Ta3Pt2 (I4/mmm), (110) surface
functional: r²SCAN
γ$_{surf}$: 2.25 J/m²

triclinic MgInO(PO$_{4}$) (P-1)
functional: r2SCAN+rVV10
E$_{form}$: -2.53 eV atom⁻¹